First-principles data

Compound & System & Method & Remark & σ of the defect formation energy E^f over all sampled sites for q = +1 [eV] \\
\hline
oxygen vacancy occupied by one hydrogen atom in low-density amorphous InGaZnO$_4$ (ρ = 5.24 g/cm³) & E$_F$ = E$_{CBM}$, μ referenced to ½O$_2$ and ½H$_2$ & HISS & a learned potential made the glass; not checked against measurements & 0.33 \\